Calculated properties

EAM (force field) run on L12 FeNi3 (Pm-3m) finished: bulk elastic modulus = 159 GPa
PBEsol run on Hg-In compound Hg3In (Pmmn, orthorhombic), (100)-oriented surface, slab thickness = 8.5 Å (remark: doubtful: it includes the strain energy of another functional's geometry) finished: surface formation energy = 0.39 J/m^2
r2SCAN run on Ge4Si (C2/m), neutral Ge vacancy (site 2 of 4), 30-atom cell, Si-rich (remark: doubtful: it includes the strain energy of another functional's geometry) finished: E_form = 3.15 eV
PBEsol run on nickel monosilicide, slab model of the (100) surface, ~10 Å thick finished: lattice parameter a = 3.371 Å, b-axis lattice constant = 5.511 Å, nearest-neighbor distance averaged over all atoms = 2.264 Å, vertical distance between the top and bottom atoms = 9.208 Å
GW (G₀W₀@PBE) run on ScInAl2O6 (scandium indium aluminum oxide) (R3, rhombohedral) finished: computed E_g = 5.45 eV
PBEsol run on BaSeS3 (P21/m, monoclinic), (001)-oriented surface, slab thickness = 20.4 Å finished: surface formation energy = 0.18 J/m^2
WC run on Hf6ZrTiN8 (hafnium zirconium titanium nitride) (Fm-3m, cubic) finished: computed E_g = 0.00 eV
PET-MAD-S 1.6+D3(BJ) (machine-learned potential) run on indium(III) nitride (F-43m, cubic), (110)-oriented surface, slab thickness = 3.5 Å finished: surface formation energy = 1.43 J/m^2
PBE0@PBE run on Al4N3F3 (C2, monoclinic), (100)-oriented surface, slab thickness = 4.1 Å finished: ionisation energy = 5.66 eV
PBEsol run on Sc3NTe3 (P-62m, hexagonal) finished: lattice parameter a = 7.078 Å, cell length c = 3.808 Å
PET-OMat-S (machine-learned potential) run on Ni-Pt compound NiPt (R-3m, rhombohedral), (10-10)-oriented surface, slab thickness = 4.7 Å finished: surface formation energy = 1.93 J/m^2
PBE run on ZrNb3C4 (zirconium niobium carbide) (R-3m, rhombohedral) finished: density of states within about 0.2 eV of the Fermi energy = 0.326 states/eV per atom